Formula & System & Method & Remark & Static dielectric constant perpendicular to c at fixed strain & ε$_{33}$^S (static) \\
\hline
wurtzite AlN with B on 16.7% of the cation sites and Y on 16.7% of the cation sites & stress-free, one quasi-random Al32B8Y8N48 cell & DFT-r2SCAN & - & 10.65 & 13.17 \\
(Zn, Nb)-codoped w-GaN with Zn on 8.33% and Nb on 4.17% of cation sites & cell and ions relaxed to zero stress, single Ga$_{42}$Zn$_4$Nb$_2$N$_{48}$ SQS cell & r2SCAN+rVV10 & not checked against measurements & 10.24 & 11.44 \\
(Zn, Si)-codoped w-AlN with Zn on 16.7% and Si on 16.7% of cation sites & (0001) thin film under +1% biaxial strain, one quasirandom Al$_{32}$Zn$_8$Si$_8$N$_{48}$ supercell & DFT-PBEsol & not checked against measurements & 9.32 & 10.55 \\
(Mg, Hf)-codoped w-AlN with Mg on 16.7% and Hf on 16.7% of cation sites & cell and ions relaxed to zero stress, single Al$_{32}$Mg$_8$Hf$_8$N$_{48}$ SQS cell & DFT-PBEsol & - & 9.48 & 12.79 \\
AlN (wurtzite), Sc content 25% of cation sites & cell and ions relaxed to zero stress, single Al$_{36}$Sc$_{12}$N$_{48}$ SQS cell & DFT-PBEsol & - & 9.58 & 12.80 \\
wurtzite AlN with silicon substituted on 6.25% of cation sites and a compensating cation-vacancy concentration of 2.08% of cation sites & (0001) thin film under 0% biaxial strain, one quasirandom Al$_{44}$Si$_3$N$_{48}$ supercell & DFT-r2SCAN & not checked against measurements & 7.94 & 9.33 \\
(Zn, Sn)-codoped w-GaN with Zn on 16.7% and Sn on 16.7% of cation sites & cell and ions relaxed to zero stress, single Ga$_{32}$Zn$_8$Sn$_8$N$_{48}$ SQS cell & DFT-PBEsol & not checked against measurements; the gap is narrow, which makes responses unsure & 12.19 & 13.44 \\
(Mg, Si)-codoped w-AlN with Mg on 16.7% and Si on 16.7% of cation sites & (0001) thin film under -3% biaxial strain, one quasirandom Al$_{32}$Mg$_8$Si$_8$N$_{48}$ supercell & r2SCAN+rVV10 & not checked against measurements & 7.63 & 8.94 \\
GaN (wurtzite), Gd content 8.33% of cation sites & (0001) thin film under -1% biaxial strain, one quasirandom Ga$_{44}$Gd$_4$N$_{48}$ supercell & r2SCAN+rVV10 & not checked against measurements & 9.98 & 11.40 \\
wurtzite Al0.83Sc0.17N with Ga on 50% of the cation sites & stress-free, one quasi-random Ga24Al16Sc8N48 cell & DFT-r2SCAN & - & 9.57 & 11.28 \\
wurtzite Al$_{0.67}$Sc$_{0.33}$N with hafnium substituted on 12.5% of cation sites and a compensating cation-vacancy concentration of 4.17% of cation sites & cell and ions relaxed to zero stress, single Al$_{24}$Sc$_{16}$Hf$_6$N$_{48}$ SQS cell & DFT-PBEsol & - & 10.84 & 22.42 \\
Zn$_{0.67}$Mg$_{0.33}$O (wurtzite), Sr content 8.33% of cation sites & cell and ions relaxed to zero stress, single Zn$_{28}$Mg$_{16}$Sr$_4$O$_{48}$ SQS cell & DFT (LDA) & not checked against measurements & 7.86 & 9.07 \\
(Zn, Ti)-codoped w-GaN with Zn on 4.17% and Ti on 4.17% of cation sites & cell and ions relaxed to zero stress, single Ga$_{44}$Zn$_2$Ti$_2$N$_{48}$ SQS cell & DFT (LDA) & not checked against measurements & 10.17 & 11.39 \\
Ga$_{0.75}$Sc$_{0.25}$N (wurtzite), La content 12.5% of cation sites & cell and ions relaxed to zero stress, single Ga$_{30}$Sc$_{12}$La$_6$N$_{48}$ SQS cell & r2SCAN+rVV10 & not checked against measurements & 12.85 & 16.46 \\
(Zn, Hf)-codoped w-AlN with Zn on 8.33% and Hf on 8.33% of cation sites & cell and ions relaxed to zero stress, single Al$_{40}$Zn$_4$Hf$_4$N$_{48}$ SQS cell & DFT-HSE06 & - & 8.48 & 11.34 \\
(Zn, Zr)-codoped w-AlN with Zn on 8.33% and Zr on 8.33% of cation sites & (0001) thin film under +1% biaxial strain, one quasirandom Al$_{40}$Zn$_4$Zr$_4$N$_{48}$ supercell & DFT-r2SCAN & not checked against measurements & 9.04 & 12.06 \\
ZnO (wurtzite), Cd content 25% of cation sites & (0001) thin film under +1% biaxial strain, one quasirandom Zn$_{36}$Cd$_{12}$O$_{48}$ supercell & r2SCAN+rVV10 & not checked against measurements & 9.82 & 10.85 \\
AlN (wurtzite), Gd content 33.3% of cation sites & (0001) thin film under -2% biaxial strain, one quasirandom Al$_{32}$Gd$_{16}$N$_{48}$ supercell & r2SCAN+rVV10 & not checked against measurements & 10.90 & 12.75 \\
wurtzite Al0.67Sc0.33N with In on 2.08% of the cation sites & stress-free, one quasi-random Al31Sc16InN48 cell & r2SCAN+rVV10 & - & 9.49 & 12.93 \\
(Mg, Hf)-codoped w-GaN with Mg on 8.33% and Hf on 8.33% of cation sites & (0001) thin film under +2% biaxial strain, one quasirandom Ga$_{40}$Mg$_4$Hf$_4$N$_{48}$ supercell & DFT-PBEsol & not checked against measurements & 11.12 & 13.43 \\
(Ca, Hf)-codoped w-AlN with Ca on 16.7% and Hf on 16.7% of cation sites & (0001) thin film under 0% biaxial strain, one quasirandom Al$_{32}$Ca$_8$Hf$_8$N$_{48}$ supercell & DFT (LDA) & not checked against measurements & 10.08 & 12.88 \\
wurtzite AlN carrying Be on the cation sublattice at 4.17% site occupancy and O on the anion sublattice at 4.17% site occupancy & cell and ions relaxed to zero stress, single Al$_{46}$Be$_2$N$_{46}$O$_2$ SQS cell & DFT-HSE06 & - & 7.76 & 9.10 \\
ZnO (wurtzite), Mg content 16.7% of cation sites & (0001) thin film under 0% biaxial strain, one quasirandom Zn$_{40}$Mg$_8$O$_{48}$ supercell & DFT (LDA) & not checked against measurements & 8.33 & 9.17 \\
wurtzite AlN carrying Ti on the cation sublattice at 2.08% site occupancy and C on the anion sublattice at 2.08% site occupancy & cell and ions relaxed to zero stress, single Al$_{47}$TiCN$_{47}$ SQS cell & DFT-r2SCAN & - & 7.94 & 9.61 \\